Computed values

compound, space group, system, theory, remark, result
rhombohedral potassium strontium bromide (KSrBr3), R-3, "neutral missing strontium atom, 30-atom simulation cell, with respect to the elemental phases", r2SCAN+rVV10, doubtful: it includes the strain energy of another functional's geometry, E_form 8.41 eV
(101)-oriented tetragonal intermetallic V8W surface, I4/mmm, 8.5 Å slab, HSEsol, -, vacuum work function 3.90 eV
monoclinic tin germanide (SnGe), Cm, "bismuth at the germanium position (next to 2 Ge and 2 Sn), 1 of 18 replaced", HSEsol, -, average DOS within approximately ±0.4 eV of the Fermi level 0.109 states/eV per atom
orthorhombic indium gallium telluride (InGa4Te7), Pmn21, "neutral gallium on the tellurium site (site 4 of 4), 24-atom simulation cell, with respect to the elemental phases", LDA, doubtful: it includes the strain energy of another functional's geometry, E_form 0.90 eV
FeCo4Al5, P4/mmm, "(110) surface, 4.0 Å film", PBEsol+DMFT, -, largest long-lived d-shell local moment in the paramagnetic state 1.747 μ_B; largest equal-time local magnetic moment of any d shell 2.250 μ_B
(10-10)-oriented trigonal Hf3C2N surface, P-3m1, 11.2 Å slab, vdW-DF3-opt2, -, average DOS within approximately ±0.2 eV of the Fermi level 0.367 states/eV per atom
rhombohedral hafnium zinc nitride (Hf2ZnN), R-3m, "(11-20) surface, 9.6 Å slab", PBEsol, -, vacuum work function 3.41 eV
In3Se2S2, C2/m, -, PBEsol, -, Debye characteristic temperature from elastic data 256.6 K
tetragonal beryllium copper gallium telluride (Be2CuGaTe4), I-42m, -, DD-r2SCANH, -, computed largest spacing between adjacent energy levels near the Fermi level 1.635 eV; computed electronic gap between occupied and empty levels 1.635 eV
monoclinic silicon monotelluride (SiTe), C2, "2D form, 3-layer", HSE06+D3, -, energy of cleavage 0.19 J/m^2
trigonal intermetallic GdPdCd, P31m, "silver at the palladium position (next to 6 Cd and 3 Gd), 1 of 9 replaced", PBEsol, -, substitution energy 0.89 eV
(11-20)-oriented rhombohedral intermetallic Co2AgCu surface, R3m, 5.2 Å slab, PBEsol, -, magnetic moment per atom 0.87 μ_B/atom
cubic Ba4LiSb3O12, Im-3m, -, HSE06, -, computed largest spacing between adjacent energy levels near the Fermi level 3.505 eV; computed electronic gap between occupied and empty levels 3.505 eV
triclinic Sn2La6Te3S, P-1, "strontium at the lanthanum position (next to 2 S, 1 Sn and 3 Te), 1 of 18 replaced", HSE06, -, average DOS within approximately ±0.4 eV of the Fermi level 0.301 states/eV per atom
hexagonal intermetallic TiCu3Al2, P63/mmc, -, r2SCAN, -, computed energy gap 0.00 eV
tetragonal intermetallic PtMn, P4/mmm, "tantalum at the manganese position, 1 of 16 replaced", AM05, doubtful: it includes the strain energy of another functional's geometry, substitution energy -0.67 eV
FeIr6Pt, P4/mmm, "neutral Pt vacancy, 32-atom cell", HISS, "doubtful: the cells may be in different spin or electronic states, so their differences needn't come from the stated change", spin polarization near the Fermi level -2.62 %; net spin magnetisation per cell 18.04 μ_B
(10-10)-oriented hexagonal Nb3Ti3GeSi2 surface, P-62m, 11.8 Å slab, r2SCAN, -, mean nearest-neighbour (NN) spacing 2.592 Å; film thickness (nucleus to nucleus) 10.34 Å; shortest interatomic distance d_min 2.528 Å
hexagonal intermetallic Cu3Sn, P63/mmc, "gallium at the copper position, 1 of 18 replaced", r2SCAN, -, lattice parameter a 5.584 Å; lattice parameter c 4.243 Å; average nearest-neighbor distance at the 12-coordinate dopant site 2.785 Å; relative variation of the volume per atom 1.948 %
monoclinic Sn2SSeTe2, C2/m, "neutral selenium on the tin site (next to 2 S, 2 Se and 2 Te), 36-atom simulation cell, with respect to the elemental phases", MACE-MPA-0 (machine-learned potential), -, E_form 1.59 eV
monoclinic magnesium scandium nitride (MgSc5N6), C2/m, "(010) surface, 14.2 Å slab", PET-OMAD-S (machine-learned potential), -, E_surf 2.82 J/m^2
Ta2Nb5, I4/mmm, "(110) surface, 9.3 Å film", MACE-MPA-0 (machine-learned potential), -, E_surf 2.08 J/m^2
tetragonal magnesium cadmium selenide (MgCdSe2), P-4m2, "bismuth at the selenium position, 1 of 16 replaced", r2SCAN+rVV10, doubtful: it includes the strain energy of another functional's geometry, substitution energy 3.42 eV
monoclinic Y4N2SSe2, C2/m, -, LDA, -, directionally averaged hole effective mass (harmonic mean) 0.835 m_0